Computed values

1. Ga$_3$Al$_5$O$_{12}$ (space group R$\bar{3}$), no spin: hybrid DFT (HSE06) atomic volume 8.9 Å³/atom